Simulation summary

melt-quenched amorphous TaAlOx (Ta:Al = 77:23) was studied in r2SCAN+rVV10 (remark: a learned potential made the glass), where its harmonic lattice specific heat CV at 100 K equals 0.137 J g⁻¹ K⁻¹, its harmonic lattice specific heat CV at 150 K equals 0.202 J g⁻¹ K⁻¹, its harmonic lattice specific heat CV at 200 K equals 0.253 J g⁻¹ K⁻¹, its harmonic lattice specific heat CV at 250 K equals 0.293 J g⁻¹ K⁻¹, its harmonic lattice specific heat CV at 300 K equals 0.323 J g⁻¹ K⁻¹ and its harmonic lattice specific heat CV at 400 K equals 0.365 J g⁻¹ K⁻¹.

Within r2SCAN+rVV10, melt-quenched amorphous SiMgBOx (Si:Mg:B = 63:24:13) (remark: a learned potential made the glass) is found to have a harmonic lattice specific heat CV at 500 K of 1.02 J g⁻¹ K⁻¹ and a harmonic lattice specific heat CV at 600 K of 1.08 J g⁻¹ K⁻¹.

Within r2SCAN+rVV10, melt-quenched amorphous Si-Ca-Ba-O-N (cation ratio Si:Ca:Ba = 70:24:6, N/(N+O) = 0.68) (remark: a learned potential made the glass) is found to have a harmonic lattice specific heat CV at 500 K of 0.816 J g⁻¹ K⁻¹ and a harmonic lattice specific heat CV at 600 K of 0.865 J g⁻¹ K⁻¹.

Within r2SCAN+rVV10, amorphous Al72Zr28 oxide (remark: a learned potential made the glass) is found to have a harmonic lattice specific heat CV at 500 K of 0.787 J g⁻¹ K⁻¹ and a harmonic lattice specific heat CV at 600 K of 0.824 J g⁻¹ K⁻¹.

Within r2SCAN, a-WSi (atomic ratio W:Si = 70:30) (remark: a learned potential made the glass) is found to have a harmonic lattice specific heat CV at 100 K of 0.106 J g⁻¹ K⁻¹, a harmonic lattice specific heat CV at 150 K of 0.134 J g⁻¹ K⁻¹, a harmonic lattice specific heat CV at 200 K of 0.150 J g⁻¹ K⁻¹, a harmonic lattice specific heat CV at 250 K of 0.159 J g⁻¹ K⁻¹, a harmonic lattice specific heat CV at 300 K of 0.165 J g⁻¹ K⁻¹ and a harmonic lattice specific heat CV at 400 K of 0.172 J g⁻¹ K⁻¹.

Within r2SCAN+rVV10, melt-quenched amorphous Sb–Se–S (26 at.% Sb, 37 at.% Se and 37 at.% S) (remark: a learned potential made the glass) is found to have a harmonic lattice specific heat CV at 100 K of 0.230 J g⁻¹ K⁻¹, a harmonic lattice specific heat CV at 150 K of 0.275 J g⁻¹ K⁻¹, a harmonic lattice specific heat CV at 200 K of 0.299 J g⁻¹ K⁻¹, a harmonic lattice specific heat CV at 250 K of 0.313 J g⁻¹ K⁻¹, a harmonic lattice specific heat CV at 300 K of 0.321 J g⁻¹ K⁻¹ and a harmonic lattice specific heat CV at 400 K of 0.330 J g⁻¹ K⁻¹.

Within r2SCAN+rVV10, melt-quenched amorphous HfYLaAlOx (Hf:Y:La:Al = 43:37:15:5) (remark: a learned potential made the glass) is found to have a harmonic lattice specific heat CV at 100 K of 0.147 J g⁻¹ K⁻¹, a harmonic lattice specific heat CV at 150 K of 0.216 J g⁻¹ K⁻¹, a harmonic lattice specific heat CV at 200 K of 0.269 J g⁻¹ K⁻¹, a harmonic lattice specific heat CV at 250 K of 0.307 J g⁻¹ K⁻¹, a harmonic lattice specific heat CV at 300 K of 0.334 J g⁻¹ K⁻¹ and a harmonic lattice specific heat CV at 400 K of 0.367 J g⁻¹ K⁻¹.

Within r2SCAN+rVV10, melt-quenched amorphous Si-Al-Zr-O-N (cation ratio Si:Al:Zr = 70:22:8, N/(N+O) = 0.44) (remark: a learned potential made the glass) is found to have a harmonic lattice specific heat CV at 500 K of 0.895 J g⁻¹ K⁻¹ and a harmonic lattice specific heat CV at 600 K of 0.953 J g⁻¹ K⁻¹.

Within r2SCAN, a-Co–Fe–B (65 at.% Co, 25 at.% Fe and 10 at.% B) (remark: a learned potential made the glass; some cells are partly ordered) is found to have a harmonic lattice specific heat CV at 500 K of 0.447 J g⁻¹ K⁻¹ and a harmonic lattice specific heat CV at 600 K of 0.453 J g⁻¹ K⁻¹.

Within r2SCAN+rVV10, melt-quenched amorphous AlLaTiOx (Al:La:Ti = 61:25:14) (remark: a learned potential made the glass) is found to have a harmonic lattice specific heat CV at 500 K of 0.665 J g⁻¹ K⁻¹ and a harmonic lattice specific heat CV at 600 K of 0.693 J g⁻¹ K⁻¹.

melt-quenched amorphous SnAlInGaOx (Sn:Al:In:Ga = 34:32:20:14) was studied in r2SCAN+rVV10 (remark: a learned potential made the glass), where its harmonic lattice specific heat CV at 500 K equals 0.538 J g⁻¹ K⁻¹ and its harmonic lattice specific heat CV at 600 K equals 0.559 J g⁻¹ K⁻¹.

melt-quenched amorphous TaBiOx (Ta:Bi = 76:24) was studied in r2SCAN+rVV10 (remark: a learned potential made the glass), where its harmonic lattice specific heat CV at 500 K equals 0.323 J g⁻¹ K⁻¹ and its harmonic lattice specific heat CV at 600 K equals 0.334 J g⁻¹ K⁻¹.

melt-quenched amorphous Ge–Sb–S (31 at.% Ge, 11 at.% Sb and 58 at.% S) was studied in r2SCAN+rVV10 (remark: a learned potential made the glass), where its harmonic lattice specific heat CV at 500 K equals 0.440 J g⁻¹ K⁻¹ and its harmonic lattice specific heat CV at 600 K equals 0.445 J g⁻¹ K⁻¹.

Within r2SCAN, a-Co–Sc–Si (76 at.% Co, 11 at.% Sc and 13 at.% Si) (remark: a learned potential made the glass) is found to have a harmonic lattice specific heat CV at 500 K of 0.452 J g⁻¹ K⁻¹ and a harmonic lattice specific heat CV at 600 K of 0.457 J g⁻¹ K⁻¹.

a-Fe–Co–B (45 at.% Fe, 25 at.% Co and 30 at.% B) was studied in r2SCAN (remark: a learned potential made the glass), where its harmonic lattice specific heat CV at 100 K equals 0.224 J g⁻¹ K⁻¹, its harmonic lattice specific heat CV at 150 K equals 0.332 J g⁻¹ K⁻¹, its harmonic lattice specific heat CV at 200 K equals 0.401 J g⁻¹ K⁻¹, its harmonic lattice specific heat CV at 250 K equals 0.447 J g⁻¹ K⁻¹, its harmonic lattice specific heat CV at 300 K equals 0.478 J g⁻¹ K⁻¹ and its harmonic lattice specific heat CV at 400 K equals 0.515 J g⁻¹ K⁻¹.

Within r2SCAN+rVV10, melt-quenched amorphous TaBiAlWOx (Ta:Bi:Al:W = 67:21:6:6) (remark: a learned potential made the glass) is found to have a harmonic lattice specific heat CV at 500 K of 0.336 J g⁻¹ K⁻¹ and a harmonic lattice specific heat CV at 600 K of 0.348 J g⁻¹ K⁻¹.

Within r2SCAN+rVV10, amorphous As35Te65 (remark: a learned potential made the glass) is found to have a harmonic lattice specific heat CV at 500 K of 0.226 J g⁻¹ K⁻¹ and a harmonic lattice specific heat CV at 600 K of 0.227 J g⁻¹ K⁻¹.

melt-quenched amorphous HfAlTiOx (Hf:Al:Ti = 69:18:13) was studied in r2SCAN+rVV10 (remark: a learned potential made the glass), where its harmonic lattice specific heat CV at 100 K equals 0.127 J g⁻¹ K⁻¹, its harmonic lattice specific heat CV at 150 K equals 0.194 J g⁻¹ K⁻¹, its harmonic lattice specific heat CV at 200 K equals 0.250 J g⁻¹ K⁻¹, its harmonic lattice specific heat CV at 250 K equals 0.292 J g⁻¹ K⁻¹, its harmonic lattice specific heat CV at 300 K equals 0.323 J g⁻¹ K⁻¹ and its harmonic lattice specific heat CV at 400 K equals 0.364 J g⁻¹ K⁻¹.

Within r2SCAN+rVV10, melt-quenched amorphous TiNbSiOx (Ti:Nb:Si = 51:39:10) (remark: a learned potential made the glass) is found to have a harmonic lattice specific heat CV at 100 K of 0.222 J g⁻¹ K⁻¹, a harmonic lattice specific heat CV at 150 K of 0.347 J g⁻¹ K⁻¹, a harmonic lattice specific heat CV at 200 K of 0.446 J g⁻¹ K⁻¹, a harmonic lattice specific heat CV at 250 K of 0.522 J g⁻¹ K⁻¹, a harmonic lattice specific heat CV at 300 K of 0.580 J g⁻¹ K⁻¹ and a harmonic lattice specific heat CV at 400 K of 0.657 J g⁻¹ K⁻¹.

Within r2SCAN+rVV10, melt-quenched amorphous Ge–Se (29 at.% Ge and 71 at.% Se) (remark: a learned potential made the glass) is found to have a harmonic lattice specific heat CV at 500 K of 0.316 J g⁻¹ K⁻¹ and a harmonic lattice specific heat CV at 600 K of 0.318 J g⁻¹ K⁻¹.

melt-quenched amorphous AlMgO (atomic ratio Al:Mg:O = 28.6:14.3:57.1) was studied in r2SCAN+rVV10 (remark: a learned potential made the glass), where its harmonic lattice specific heat CV at 500 K equals 1.04 J g⁻¹ K⁻¹ and its harmonic lattice specific heat CV at 600 K equals 1.09 J g⁻¹ K⁻¹.

Within r2SCAN+rVV10, melt-quenched amorphous aluminum lanthanum oxide (La/(Al+La) = 0.41) (remark: a learned potential made the glass) is found to have a harmonic lattice specific heat CV at 500 K of 0.563 J g⁻¹ K⁻¹ and a harmonic lattice specific heat CV at 600 K of 0.585 J g⁻¹ K⁻¹.

melt-quenched amorphous Ge–Se–S (42 at.% Ge, 30 at.% Se and 28 at.% S) was studied in r2SCAN+rVV10 (remark: a learned potential made the glass), where its harmonic lattice specific heat CV at 500 K equals 0.384 J g⁻¹ K⁻¹ and its harmonic lattice specific heat CV at 600 K equals 0.387 J g⁻¹ K⁻¹.

melt-quenched amorphous AlBaLaSiOx (Al:Ba:La:Si = 34:30:28:8) was studied in r2SCAN+rVV10 (remark: a learned potential made the glass), where its harmonic lattice specific heat CV at 100 K equals 0.195 J g⁻¹ K⁻¹, its harmonic lattice specific heat CV at 150 K equals 0.270 J g⁻¹ K⁻¹, its harmonic lattice specific heat CV at 200 K equals 0.325 J g⁻¹ K⁻¹, its harmonic lattice specific heat CV at 250 K equals 0.367 J g⁻¹ K⁻¹, its harmonic lattice specific heat CV at 300 K equals 0.398 J g⁻¹ K⁻¹ and its harmonic lattice specific heat CV at 400 K equals 0.440 J g⁻¹ K⁻¹.

a-Co–Ni–Hf (59 at.% Co, 22 at.% Ni and 19 at.% Hf) was studied in r2SCAN (remark: a learned potential made the glass; some cells are partly ordered), where its harmonic lattice specific heat CV at 100 K equals 0.186 J g⁻¹ K⁻¹, its harmonic lattice specific heat CV at 150 K equals 0.238 J g⁻¹ K⁻¹, its harmonic lattice specific heat CV at 200 K equals 0.264 J g⁻¹ K⁻¹, its harmonic lattice specific heat CV at 250 K equals 0.277 J g⁻¹ K⁻¹, its harmonic lattice specific heat CV at 300 K equals 0.285 J g⁻¹ K⁻¹ and its harmonic lattice specific heat CV at 400 K equals 0.294 J g⁻¹ K⁻¹.

Within r2SCAN+rVV10, amorphous Ga52Ge28Si20 oxide (remark: a learned potential made the glass) is found to have a harmonic lattice specific heat CV at 500 K of 0.646 J g⁻¹ K⁻¹ and a harmonic lattice specific heat CV at 600 K of 0.675 J g⁻¹ K⁻¹.

Within r2SCAN, a-Mn–Co–B (41 at.% Mn, 40 at.% Co and 19 at.% B) (remark: a learned potential made the glass) is found to have a harmonic lattice specific heat CV at 100 K of 0.239 J g⁻¹ K⁻¹, a harmonic lattice specific heat CV at 150 K of 0.335 J g⁻¹ K⁻¹, a harmonic lattice specific heat CV at 200 K of 0.392 J g⁻¹ K⁻¹, a harmonic lattice specific heat CV at 250 K of 0.427 J g⁻¹ K⁻¹, a harmonic lattice specific heat CV at 300 K of 0.450 J g⁻¹ K⁻¹ and a harmonic lattice specific heat CV at 400 K of 0.477 J g⁻¹ K⁻¹.

Within r2SCAN+rVV10, melt-quenched amorphous Hf-Al-O-N (cation ratio Hf:Al = 57:43, N/(N+O) = 0.18) (remark: a learned potential made the glass) is found to have a harmonic lattice specific heat CV at 100 K of 0.127 J g⁻¹ K⁻¹, a harmonic lattice specific heat CV at 150 K of 0.196 J g⁻¹ K⁻¹, a harmonic lattice specific heat CV at 200 K of 0.255 J g⁻¹ K⁻¹, a harmonic lattice specific heat CV at 250 K of 0.301 J g⁻¹ K⁻¹, a harmonic lattice specific heat CV at 300 K of 0.336 J g⁻¹ K⁻¹ and a harmonic lattice specific heat CV at 400 K of 0.383 J g⁻¹ K⁻¹.

melt-quenched amorphous ZrYHfOx (Zr:Y:Hf = 70:21:9) was studied in r2SCAN+rVV10 (remark: a learned potential made the glass), where its harmonic lattice specific heat CV at 100 K equals 0.169 J g⁻¹ K⁻¹, its harmonic lattice specific heat CV at 150 K equals 0.264 J g⁻¹ K⁻¹, its harmonic lattice specific heat CV at 200 K equals 0.338 J g⁻¹ K⁻¹, its harmonic lattice specific heat CV at 250 K equals 0.391 J g⁻¹ K⁻¹, its harmonic lattice specific heat CV at 300 K equals 0.429 J g⁻¹ K⁻¹ and its harmonic lattice specific heat CV at 400 K equals 0.477 J g⁻¹ K⁻¹.

melt-quenched amorphous Si–Sb–Te (20 at.% Si, 43 at.% Sb and 37 at.% Te) was studied in r2SCAN+rVV10 (remark: a learned potential made the glass), where its harmonic lattice specific heat CV at 500 K equals 0.232 J g⁻¹ K⁻¹ and its harmonic lattice specific heat CV at 600 K equals 0.234 J g⁻¹ K⁻¹.

Within r2SCAN+rVV10, amorphous In38Sn35Zn27 oxide (remark: a learned potential made the glass) is found to have a harmonic lattice specific heat CV at 500 K of 0.450 J g⁻¹ K⁻¹ and a harmonic lattice specific heat CV at 600 K of 0.463 J g⁻¹ K⁻¹.

melt-quenched amorphous ZnSnGaOx (Zn:Sn:Ga = 41:32:27) was studied in r2SCAN+rVV10 (remark: a learned potential made the glass), where its harmonic lattice specific heat CV at 500 K equals 0.514 J g⁻¹ K⁻¹ and its harmonic lattice specific heat CV at 600 K equals 0.531 J g⁻¹ K⁻¹.